crystal, symmetry, system, method, binding energy from the Fermi level [eV], binding energy shift [eV], initial state part of the shift [eV], screening part of the shift [eV]
SnGe7, P-43m, "Sn 3d core level, reference: white tin, in space group 141", DFT (r2SCAN), 485.16, 0.26, -0.03, 0.28